{"formula": "orthorhombic Ru₄Ni", "sg": "Immm, No. 71", "case": "(010) slab, slab thickness = 7.4 Å", "xc": "r2SCAN", "WF [eV]": 5.00}